Computed values

DD-PBE0 predicts that two H sitting in one O vacancy of amorphous In-Zn oxide having In:Zn = 1:2 (site mean) (remark: a learned potential made the glass; not checked against measurements) has an easiest single-hop barrier for hydrogen migration among the metal cations, charge state 0 of 0.69 eV.
hybrid DFT (HSE06) predicts that H_i in a-In-Zn-O (In:Zn = 2:1) (mean for 3 sites with 1 indium and 2 zinc next to the hydroxyl oxygen) (remark: a learned potential made the glass; not checked against measurements) has a minimum one-hop energy barrier, proton to another O atom, q = +1 of 0.69 eV.
hybrid DFT (HSE06) gives H_i in a-Ga-Zn-O (Ga:Zn = 2:1) (average over 4 sites with 2 Ga around the site) (remark: a learned potential made the glass; not checked against measurements; in r2SCAN it would probably ionise first at some sites) an easiest single-hop barrier for hydrogen migration among the metal cations, charge state -1 of 0.81 eV.
HISS gives V_O in amorphous In-Ga-Zn-O (In:Ga:Zn = 2:3:1 at. ratio) (site mean) (remark: a learned potential made the glass; not checked against measurements; in r2SCAN it would probably ionise first at most sites; a larger cell would probably lower r2SCAN's barrier at most sites) a minimum activation energy for a single vacancy jump, charge state 0 of 2.23 eV.